Computed values

compound; space group; system; functional; result
Cs2SnI6; Fm-3m, cubic; -; HSE; calculated bandgap energy 0.77 eV
Li2ZnAl2S5; C2, monoclinic; -; r²SCAN; "density 2.48 g/cm3; decomposition energy ΔE_d (compound minus competing phases) 26 meV per atom; cohesive energy of the solid 4.01 eV/atom"
Ge2SeS3; Pc; -; r²SCAN; average volume per atom 25.3 Å^3/atom
NaCuFe2S4; I-42m, tetragonal; -; r²SCAN; "density 3.38 g/cm3; cohesive energy of the solid 3.94 eV/atom"
Tl2HfCl2F4; I4/mmm, tetragonal; -; r2SCAN+rVV10; magnetization M 0.00 μB per atom
LiAlSiTe4; I-4, tetragonal; -; r2SCAN+rVV10; average volume per atom 30.5 Å^3/atom
RbOCN; Cm; -; DD-r2SCANH with spin-orbit coupling; calculated bandgap energy 8.43 eV
Tl3CuF6; C2/m, monoclinic; -; r²SCAN; heat of formation -1.90 eV/atom
Cs7Fe4As4I5; P4/mmm, tetragonal; -; r²SCAN; "density 4.93 g/cm3; decomposition energy ΔE_d (compound minus competing phases) 62 meV per atom; cohesive energy of the solid 3.09 eV/atom; total density of states (TDOS) at E_F 0.20 per eV per atom"
Mn6Ir2N; Pmma, orthorhombic; -; r²SCAN; magnetization M 0.10 μB per atom
BeCN2; I-4m2, tetragonal; -; PBEsol, quasi-harmonic to first order; "direction-averaged linear CTE at 300 K from PBEsol 4.0 10⁻⁶/K; linear thermal expansivity α averaged from 300 K to 1000 K using the PBEsol functional 6.4 10⁻⁶/K; PBEsol Grüneisen parameter γ at 300 K 0.52; PBEsol linear CTE along a at 300 K 6.2 10⁻⁶/K; axial thermal expansivity in the b direction at 300 K from DFT-PBEsol 6.2 10⁻⁶/K; axial thermal expansivity in the c direction at 300 K from DFT-PBEsol -0.3 10⁻⁶/K"
NiC6I2; R-3m; -; r2SCAN+rVV10; incompressibility 70 GPa
NaCaNi2F7; Imma, orthorhombic; -; r2SCAN+U; average volume per atom 12.3 Å^3/atom
ZrSi3C4; P3m1, trigonal; -; GGA-PBE; heat of formation -0.09 eV/atom
SrSiF6; Fm-3m; -; G₀W₀@r2SCAN; calculated minimum direct gap minus fundamental gap from G0W0, excluding exciton binding 0.00 eV
hexagonal RbNiF3; P63/mmc; -; r2SCAN+U; calculated bandgap energy 5.04 eV
Zr6FeBi2; P-62m, hexagonal; -; r²SCAN; heat of formation -0.34 eV/atom
LiZnVO4; I-4; -; r²SCAN; heat of formation -2.27 eV/atom
ScTaRu2; Fm-3m; -; r²SCAN; "density 11.22 g/cm3; cohesive energy of the solid 6.82 eV/atom; total density of states (TDOS) at E_F 0.10 per eV per atom"
HgBr2; P42/mnm, tetragonal; -; r²SCAN; magnetization M 0.00 μB per atom
Ni2O(CN2); P-6m2, hexagonal; -; r2SCAN+rVV10; calculated E_g (direct) 2.16 eV
FeNi2Pt; P4/mmm, tetragonal; transition: Curie; PBE linear response; "Curie-Weiss temperature from linear response 643 K; width of the magnon spectrum calculated by linear response 151 meV"
LiTlO2; R-3m, rhombohedral; -; r2SCAN+rVV10; "density 8.62 g/cm3; decomposition energy ΔE_d (compound minus competing phases) 32 meV per atom; cohesive energy of the solid 3.70 eV/atom"
BaLaLuBe2O6; Cm; -; r²SCAN; "density 6.51 g/cm3; decomposition energy ΔE_d (compound minus competing phases) 63 meV per atom; cohesive energy of the solid 6.45 eV/atom"
Mn2PdSn; F-43m, cubic; -; GGA-PBE; "maximum local magnetic moment 3.66 Bohr magnetons; spontaneous magnetization 0.08 T; modulus of the electron spin polarization P(E_F) 7 %; energy by which FM order is favored over the best competing order -250 meV per magnetic atom"
Dy2SeSCl2; Pmm2, orthorhombic; -; vdW-DF3-opt2; heat of formation -2.23 eV/atom
orthorhombic Fe3B; Pnma; -; r²SCAN; magnetization M 1.79 μB per atom
BaFe3Hf4O12; Im-3, cubic; -; r2SCAN+U; magnetization M 0.00 μB per atom
Lu2AgAuTe4; P21; -; r2SCAN+rVV10; magnetization M 0.00 μB per atom
SrBiO2I; C2/m; -; r2SCAN+rVV10; calculated bandgap energy 3.51 eV
Fe2CrVO6; R3, rhombohedral; -; r2SCAN+U; magnetization M 0.00 μB per atom
Sc2TcRu; Fm-3m, cubic; -; GGA-PBEsol; heat of formation -0.23 eV/atom